Simulation summary

Formula & Symmetry & System & Method & Remark & Result \\
\hline
DyCd & Pm-3m & - & PBEsol+SOC & - & density of electronic states g(E) within roughly 0.2 eV on either side of the Fermi level 4.247 states/eV per atom; largest local spin magnetic moment μ$_{spin}$ 4.447 μB; largest magnitude of the atomic orbital moment μ$_{L}$ 3.454 μB \\
ZnPtHfMg & F$\bar{4}$3m & - & r²SCAN & - & average volume per atom 16.9 Å3/atom \\
AlMn$_{2}$W(110) surface & Fm$\bar{3}$m & 6.2 Å film & SevenNet-0 (machine-learned potential) & - & surface energy σ 2.57 J/m^2 \\
TaHfC$_{2}$ & P4/nmm & - & r²SCAN & - & E$_{f}$ -0.95 eV atom⁻¹ \\
ZnPtTi$_{4}$(110) surface & P4/mmm & 8.8 Å film & GGA-PBEsol & - & work function φ 4.26 eV \\
EuCuGa3 & I4mm & (100) surface, 8.4 Å film & GGA-PBEsol & not the ground state; doubtful & density of electronic states g(E) within roughly 0.2 eV on either side of the Fermi level 1.078 states/eV per atom; degree of spin polarisation around E$_{F}$ 48.54 % \\
PtRu$_{2}$Ti$_{3}$(101) surface & P4/mmm & 8.8 Å film & vdW-DF3-opt1 & - & density of electronic states g(E) within roughly 0.2 eV on either side of the Fermi level 0.800 states/eV per atom \\
ZnPbO$_{2}$ & P4mm & nanosheet, 1 layer & rev-vdW-DF2 & - & E$_{f}$ -1.17 eV atom⁻¹ \\
InIrNb(10$\bar{1}$0) surface & P$\bar{6}$2m & 20.0 Å film & GGA-PBEsol & - & surface energy σ 2.17 J/m^2 \\
Zn$_{6}$BeS$_{4}$Te$_{3}$ & Cm & $\mathrm{Cd_{Zn}}$ defect (site 3 of 6), 1 in 12 & LDA & - & calculated largest E$_{g}$ near the Fermi energy 0.853 eV; calculated HOMO-LUMO gap 0.853 eV \\
GaTa$_{2}$C MAX phase & - & $\mathrm{Ag_{Ta}}$ defect, 1 in 16 & r2SCAN+rVV10 & - & density of electronic states g(E) within roughly 0.4 eV on either side of the Fermi level 0.328 states/eV per atom \\
M'-gadolinium tantalate & - & $\mathrm{La_{Ta}}$ defect, 1 in 4 & r²SCAN & - & calculated largest E$_{g}$ near the Fermi energy 3.962 eV; calculated HOMO-LUMO gap 0.000 eV \\
Co$_{3}$MnHf$_{2}$ & R$\bar{3}$m & - & GGA-PBEsol & - & density of electronic states g(E) within roughly 0.4 eV on either side of the Fermi level 1.121 states/eV per atom; degree of spin polarisation around E$_{F}$ 1.83 %; largest local spin magnetic moment μ$_{spin}$ 1.855 μB \\
SnPd$_{2}$Sc$_{2}$(0001) surface & R$\bar{3}$m & 14.7 Å film & LDA & - & work function φ 3.22 eV \\
Pb5SnTe6 & P2/m & S substituting for Te (site 2 of 4), 1 in 12 & HSE & doubtful: the cells may differ in a second way, such as a distortion that only some of them made, so their differences needn't come from the stated change & calculated largest E$_{g}$ near the Fermi energy 0.939 eV; calculated HOMO-LUMO gap 0.939 eV \\
ScCuOS & R-3m & (11-20) surface, 9.0 Å film & HISS & - & ionization potential 5.91 eV \\
Rh3Ni & Pm-3m & Pt substituting for Ni, 1 in 8 & HSE & doubtful & total magnetic moment per cell 26.19 μB \\
Ru$_{3}$NbTaTi(110) surface & P4mm & 6.5 Å film & HSE03 & - & work function φ 4.57 eV \\
SrMgSi & Pnma & (100) surface, 15.5 Å film & HSE12s & - & calculated direct gap E$_{g}$,dir 0.208 eV \\
CsScMnBr6 & P312 & Cl substituting for Br, 16.7% Cl & r²SCAN & - & calculated largest E$_{g}$ near the Fermi energy 2.810 eV; calculated HOMO-LUMO gap 2.810 eV \\
NiCu$_{2}$Co$_{2}$ & C2/m & - & MS-PBEl & doubtful: it includes the strain energy of another functional's geometry & alloy formation enthalpy from the I4/m parent compounds Co$_{4}$Ni and Cu$_{4}$Ni 89.02 meV atom⁻¹ \\
Ca2Pd6Sb3 & P-62m & - & r²SCAN & - & lattice parameter along the a axis 7.675 angstrom; lattice parameter c 4.522 angstrom; D$_{calc}$ 7.803 g/cc; average nearest-neighbour interatomic distance 2.700 angstrom; minimum interatomic distance 2.590 angstrom \\
AlIn$_{3}$PAs$_{3}$ & Pm & $\mathrm{Al_{i}}^{×}$ defect, 32-atom cell, from the pure elements & mBEEF & doubtful: it includes the strain energy of another functional's geometry & formation energy 3.31 eV \\
WTiB$_{2}$(110) surface & Amm2 & 6.6 Å film & GGA-PBEsol & - & work function φ 4.43 eV \\
Sc6Al2CO & Fm-3m & Ga substituting for Al, 1 in 8 & r²SCAN & - & energy of substitution -0.40 eV \\
PdPtGe$_{2}$ & Pmn2$_{1}$ & - & PET-OMAD-S (machine-learned potential) & - & incompressibility 147 GPa \\
GdTe2 & P4/nmm & (100) surface, 6.6 Å film & HSE & - & magnetization M 2.39 μB/atom \\
ZnBa$_{2}$NSb & P2$_{1}$/m & - & HSE & - & average volume per atom 28.8 Å3/atom \\
CdRb$_{2}$K$_{2}$P$_{2}$ & R3m & - & r²SCAN & - & incompressibility 17 GPa \\
ZnCd$_{2}$Mg$_{2}$S$_{3}$Se$_{2}$ & Cm & - & LDA & doubtful & harmonic mean of the directional hole effective masses 0.383 mₑ \\
Cs4CdZnPb2 & C2/m & Au substituting for Cd, 1 in 4 & rev-vdW-DF2 & doubtful: the moment doesn't fit the electron count, so bands are partly filled on this k-mesh & calculated HOMO-LUMO gap 0.000 eV \\
La4YGa5 & P4/mmm & (110) surface, 5.2 Å film & r2SCAN+SOC & doubtful & density of electronic states g(E) within roughly 0.2 eV on either side of the Fermi level 0.662 states/eV per atom \\